Calculated properties

formula, system, theory, remark, result
amorphous organosilicate dielectric (SiCOH) with a CH₂ bridge fraction of 0.25 (model composition Si₃₂C₁₆O₄₈H₃₂), "reaction Si-O + H2S → Si-SH + H-O of one molecule with one Si-O bond, at one 1.62 Å bond picked as typical, with the attacked Si bonded to 3 O and 1 C, and the leaving O to 2 Si at an angle of 133° to the bond, before the molecule comes", r2SCAN+rVV10, the glass is a bond-switching model, Bader charge of the attacked Si 3.15 e; Bader charge of the leaving O -1.64 e
BPSG dielectric containing three boron and two phosphorus atoms per 14 silicon atoms (represented by Si₂₈B₆P₄O₇₅), "reaction Si-O + CH3OH → Si-OCH3 + H-O of one molecule with one Si-O bond, at one 1.6 Å bond picked as typical, with the attacked Si bonded to 4 O, and the leaving O to 2 Si at an angle of 138° to the bond, in the product", r2SCAN+rVV10, the glass is a bond-switching model, Bader charge of the attacked Si 3.25 e; Bader charge of the leaving O -1.51 e; Bader charge of the molecule's O -1.39 e; Bader charge of the transferred H 0.70 e